Simulation summary

When La on Hf's site next to Zr on Hf's site in HfO2 (Pca21) (charge 0, spin 1/2, about C1 symmetry, nucleus: O with 3 Hf at 2.11 to 2.24 Å and 1 La at 2.43 Å, 4.66 Å from the atom with the most spin) is calculated with r2SCAN on HSE06 geometries (remark: a lower, rearranged state exists; the electron may be partly the host's own), the CQ(¹⁷O) is -1.50 MHz and the spin-up minus spin-down electron count in the atom's Voronoi cell is 0.027 electrons.